The (100) surface of Nb6MoCr [I4/mmm] (9.0 Å film) was studied in r2SCAN (remark: doubtful: the cells may be in different spin or electronic states, so their differences needn't come from the stated change), where its near-Fermi-level density of states (DOS, window half-width ≈ 0.2 eV) equals 1.031 states/eV per atom.
The (100) surface of FrAgF5 [C2/m] (8.9 Å film) was studied in HISS (remark: doubtful: it includes the strain energy of another functional's geometry), where its specific surface energy equals 0.07 J/m^2.
Te replacing Br (TeBr) (site 2 of 2) in ZrFeBr6 [C2/m] (1 in 24) was studied in PET-OMat-S (machine-learned potential) (remark: doubtful: it includes the strain energy of another functional's geometry), where its substitution energy equals 1.91 eV.
A neutral vacant La site (VLa) (site 1 of 3) in La5Si2Sb [Fmmm] (32-atom cell) was studied in PBEsol, where its near-Fermi-level density of states (DOS, window half-width ≈ 0.4 eV) equals 1.108 states/eV per atom.
Within PBEsol+DMFT, Sb replacing Ta (SbTa) in trirutile Ta2NiO6 (1 in 8) is found to have a max. long-lived d moment (PM state) of 1.869 μB and an instantaneous d-shell moment (maximum over sites) of 1.908 μB.
Ir4Co4RhTi3 [P2/m] was studied in PBEsol, where its Voigt–Reuss–Hill shear modulus equals 140.8 GPa, its E_VRH equals 361.4 GPa, its highest Γ-point phonon frequency of the simulation cell equals 292.7 cm^-1, its enthalpy of mixing ΔH_mix from the P2/m end members Ti3RhCo8 and Ti3RhIr8 equals -10.36 meV/atom, its Poisson's ratio (Hill) equals 0.283 and its longitudinal wave speed cL in a polycrystal equals 5.854 km/s.
Within HSE06, the (11-20) surface of YGa3Al2 [P-3m1] (9.0 Å film) is found to have a calculated VBM–CBM gap of 0.00 eV.
Within PBEsol, the (100) surface plane of PtZnCaGe2 [I-4m2] (8.3 Å film) is found to have a near-Fermi-level density of states (DOS, window half-width ≈ 0.2 eV) of 0.425 states/eV per atom.